With r²SCAN+rVV10 with HSE06 band edges, we obtain for Mg$_3$NF$_3$(100) grown on LiC(011) a valence offset (film less substrate) of 0.700 eV and a conduction offset (film less substrate) of 1.54 eV. With r²SCAN+rVV10, we obtain for BiTaO$_4$(010) on top of BeS(110) a work of separation of 0.246 J/m², a shortest distance across of 3.34 Å and an interface dipole of -0.274 eV. Calculations on CdCl$_2$(0001) on top of Sr$_3$V$_2$O$_8$(0001) with r²SCAN+rVV10 yield a work of separation of 0.253 J/m², a shortest distance across of 3.15 Å and an interface dipole of 0.105 eV. With r²SCAN+rVV10, we obtain for Mg$_3$Sb$_2$(0001) on top of MoSe$_2$(0001) a work of separation of 0.482 J/m², a shortest distance across of 2.74 Å and an interface dipole of -1.10 eV. With r²SCAN, we obtain for a (101)-oriented orthorhombic strontium zinc oxide surface (space group #62) an ionization potential of 4.26 eV. With r²SCAN+rVV10 with HSE06 band edges, we obtain for ZrSeS on WSeS an electron barrier from the lower sheet into the upper of -0.857 eV. Calculations on cubic CsPbBr$_3$(110) on top of AlInN$_2$(100) [wurtzite (11-20)] with r²SCAN+rVV10 yield a work of separation of 0.738 J/m², a shortest distance across of 2.38 Å and an interface dipole of -0.00756 eV. Calculations on a film of Pt(111) on GaS(0001) with r²SCAN+rVV10 with HSE06 band edges (remark: this method failed a lab check: a barrier's change between two metals on one substrate) yield an electron barrier of 0.802 eV and a hole barrier of 1.48 eV. With r²SCAN+rVV10, we obtain for Ba$_2$ZnN$_2$(001) on top of SrS(100) a work of separation of 1.19 J/m², a shortest distance across of 2.70 Å and an interface dipole of -2.41 eV. With r²SCAN+rVV10, we obtain for Al(100) on top of ZnGeAs$_2$(100), fit 2 (remark: this method failed a lab check: work of separation) a work of separation of 1.24 J/m². With r²SCAN+rVV10, we obtain for ZrB$_2$(10$\bar{1}$1) on top of ZnSe(110) a shortest distance across of 2.04 Å and an interface dipole of -0.0769 eV. Calculations on ZnPtF$_6$(01$\bar{1}$2) on top of WS$_2$(0001) with r²SCAN+rVV10 yield a work of separation of 0.225 J/m², a shortest distance across of 2.80 Å and an interface dipole of 1.16 eV.